Simulation summary

crystal & case & theory & remark & result \\
\hline
low-density non-crystalline InGaZnO$_4$ (mass density 5.24 g/cm³) & O atom (neighbours Ga at 1.82 Å (which has 4 O), Zn at 1.98 Å (5 O), In at 2.08 Å (5 O)), quenched structure 7, no defects & DFT (r2SCAN) & not checked against measurements; a learned potential made the glass & initial-state O 1s binding-energy shift (relative to its element's mean in the defect-free film) -0.29 eV \\
amorphous SiO2 with 4.1 OH per nm² & reaction O-[C2H6ClSi]* + Hf(NMe2)4 → O-Hf(NMe2)3* + [C2H6ClSi]NMe2 (Hf(NMe2)4 = tetrakis(dimethylamido)hafnium) at a full inhibitor layer of dichlorodimethylsilane (bound by SiMe2Cl2 + H* → SiC2H6Cl* + HCl; 2.8 per nm²), 1.45 nm² cell & optB88-vdW//r²SCAN+rVV10 & not checked against measurements; an unconfirmed saddle; one patch of a glass that a learned potential made; the slab has a lower form & transition-state energy (relative to the separated reactants) 1.70 eV; activation barrier (from the adsorbed state) 2.62 eV \\